First-principles data

| Formula | Symmetry | Case | Method | Result |
|---|---|---|---|---|
| orthorhombic Li3BiMg2O6 | Fddd, no. 70 | - | r2SCAN+rVV10 | mass density 5.29 g/cm³; energy above the lowest-energy combination of other phases -7 meV per atom; cohesive energy (E_coh) 4.50 eV atom⁻¹ |
| MgTiGaB3 | P-3m1 | - | r²SCAN | mass density 4.34 g/cm³; energy above the lowest-energy combination of other phases 52 meV per atom; cohesive energy (E_coh) 5.22 eV atom⁻¹; electronic DOS g(EF) 0.21 per eV per atom |
| BaAg2O2 | I41/amd | - | r2SCAN+rVV10 | mass density 7.06 g/cm³; energy above the lowest-energy combination of other phases 36 meV per atom; cohesive energy (E_coh) 4.16 eV atom⁻¹ |
| orthorhombic Mn8Si3Sb3 | Fmm2, no. 42 | - | r²SCAN | mass density 6.35 g/cm³; energy above the lowest-energy combination of other phases 170 meV per atom; cohesive energy (E_coh) 3.54 eV atom⁻¹; electronic DOS g(EF) 0.53 per eV per atom |
| orthorhombic K3OBr | Pnma, no. 62 | non-spin-polarized | r2SCAN+rVV10 | mass density 2.62 g/cm³; cohesive energy (E_coh) 2.93 eV atom⁻¹ |
| tetragonal Cs2BeO2 | I4/mmm, no. 139 | - | r²SCAN | mass density 4.18 g/cm³; energy above the lowest-energy combination of other phases 93 meV per atom; cohesive energy (E_coh) 4.03 eV atom⁻¹ |
| rhombohedral Ca3Si8H | R-3m, no. 166 | - | r²SCAN | mass density 2.34 g/cm³; energy above the lowest-energy combination of other phases 15 meV per atom; cohesive energy (E_coh) 4.17 eV atom⁻¹; electronic DOS g(EF) 0.14 per eV per atom |
| orthorhombic KLaTeO5 | Pnma, no. 62 | - | r²SCAN | mass density 4.56 g/cm³; cohesive energy (E_coh) 4.73 eV atom⁻¹ |